Calculated properties

NiMnF6 [R-3] | r²SCAN+U | specific heat capacity at constant volume c_V (T = 298 K): 0.698 kJ/(kg K)
Hg2CdSeS2 [Cmc21], conduction electrons | r²SCAN+SOC (remark: The undoped crystal's own electrons and holes change the coefficient by 10 μV/K or more up to 10¹⁸ per cm³ at 600 K and up to 10¹⁸ at 900 K, and the second set's often at heavier doping and lower temperature too. Those values hang on the gap, and on giving electrons and holes the same relaxation time. r2SCAN usually makes a gap too narrow. HSE06 gives these bands a gap of 0.79 eV) | Seebeck coefficient at 900 K and a carrier concentration of 1e+18 cm⁻³: -143 uV/K | Seebeck coefficient at 900 K and a carrier concentration of 1e+19 cm⁻³: -125 uV/K
high-temperature monoclinic BiPO4 | r2SCAN meta-GGA | E above hull: 0.0 meV/atom | cohesive energy E_c: 4.93 eV per atom | density ρ: 6.20 g/cm3 | SOC-corrected formation energy: -1.998 eV per atom; vs observed: density 6.323 g/cm³; BiPO4 (monoclinic, P21/c): formation enthalpy -1173 kJ/mol
ordered CaSe0.5S0.5 [P4/mmm], temperature: 300 K | r2SCAN meta-GGA | phonon thermal conductivity (κ_ph): 13 W/(m·K) | κ_L (isotopically pure): 13 W/(m·K) | κ_L at 100 nm grain size: 7.5 W/(m·K) | phonon thermal diffusivity: 7.9 mm²/s | volumetric heat capacity at constant volume: 1.58 MJ/(m³ K) | heat-capacity-weighted anharmonic linewidth (% of frequency): 0.98
Ag3VSe4 [P-43m], temperature: 300 K | r²SCAN+rVV10 | frequency below which phonons contribute 50% of κ_L: 17 cm⁻¹ | frequency below which phonons contribute 90% of κ_L: 45 cm⁻¹
Cu2MnGaTe4 [I-42m], temperature: 300 K | r²SCAN+rVV10 (remark: metallic, and in good metals electrons carry most of the heat; the lattice part leaves out scattering by electrons, so may be too high) | κ_lat (a axis): 7.5 W/(m·K) | κ_ph ∥ b: 7.5 W/(m·K) | κ_L,c: 7.3 W/(m·K)
Sr6N2Te3 [R-3c], temperature: 300 K | r²SCAN+rVV10 | phonon thermal conductivity (κ_ph): 1.6 W/(m·K) | κ_L (isotopically pure): 1.6 W/(m·K) | κ_L at 100 nm grain size: 1.3 W/(m·K) | phonon thermal diffusivity: 1.2 mm²/s | volumetric heat capacity at constant volume: 1.35 MJ/(m³ K) | heat-capacity-weighted anharmonic linewidth (% of frequency): 2.6
InSnF3 [Cm] | r²SCAN and r²SCAN+rVV10 | refractive index n for polarisation along θ = 20° from z, φ = 0° from x: 2.007 | n (E ∥ b): 2.101 | refractive index n for polarisation along θ = 70° from z, φ = 180° from x: 2.118
Ba3(BO3)P [P63/mmc], holes | r²SCAN+SOC | Seebeck coefficient at 300 K and a carrier concentration of 1e+18 cm⁻³: 645 uV/K | Seebeck coefficient at 300 K and a carrier concentration of 1e+19 cm⁻³: 447 uV/K | Seebeck coefficient at 300 K and a carrier concentration of 1e+20 cm⁻³: 248 uV/K | Seebeck coefficient at 300 K and a carrier concentration of 1e+21 cm⁻³: 57 uV/K
La2ZnTi2O8 [P-4m2], temperature: 600 K | r2SCAN meta-GGA | κ_lat (a axis): 4.2 W/(m·K) | κ_ph ∥ b: 4.2 W/(m·K) | κ_L,c: 2.2 W/(m·K)
Cs2YbCl4 [I4/mmm] | r²SCAN+SOC (remark: The undoped crystal's own electrons and holes change the coefficient by 10 μV/K or more up to 10¹⁹ per cm³ at 300 K, up to 10²¹ at 600 K and up to 10²¹ at 900 K, and the second set's often at heavier doping and lower temperature too. Those values, of which some even have their sign reversed, hang on the gap, and on giving electrons and holes the same relaxation time. r2SCAN usually makes a gap too narrow. HSE06 gives these bands a gap of 2.19 eV; The holes are so heavy that they may hop rather than move in bands, which the calculation assumes) | undoped Seebeck coefficient at 300 K in the density-of-states scattering model: -422 uV/K | undoped Seebeck coefficient at 600 K in the density-of-states scattering model: -183 uV/K | undoped Seebeck coefficient at 900 K in the density-of-states scattering model: -117 uV/K
Lu2Mo3O12 [C2/c] | r2SCAN meta-GGA | static dielectric constant ε_0: 12.4
BaMgCo2F8 [P-1] | r²SCAN+U and HSE06 | static dielectric constant ε_0: 7.0
phosgenite-type Pb2(CO3)Br2 | r2SCAN meta-GGA | F_vib(50 K): 61 meV/atom | F_vib(100 K): 54 meV/atom | F_vib(200 K): 30 meV/atom | F_vib(298 K): -3 meV/atom | F_vib(600 K): -140 meV/atom | F_vib(1000 K): -376 meV/atom
Cs3TaSe4 [Pnma], temperature: 300 K | r²SCAN+rVV10 | heat-carrier mean free path (median): 2.7 nm | v_median of heat-carrying phonons: 0.92 km s⁻¹ | median relaxation time τ of the heat carriers: 3.2 ps
ordered Hf0.5Zr0.5O2 [P4/nbm] | r2SCAN meta-GGA | volume per atom: 11.1 Å3/atom